{"formula": "diamond-cubic Ge", "case": "B_Ge–Bi_Ge center, at the measured lattice, charge 0, atom: Bi with 1 B at 2.41 Å and 3 Ge at 2.70 Å, part of the defect", "xc": "HSE06 ΔSCF on r2SCAN geometries", "remark": "such values missed their lab check, which had only other elements; one k-point can split like atoms by about 0.3 eV; the frozen core may make Bi's shifts too large", "Bi 4f XPS chemical shift vs. Bi on the Ge site (q = +1) [eV]": -0.24}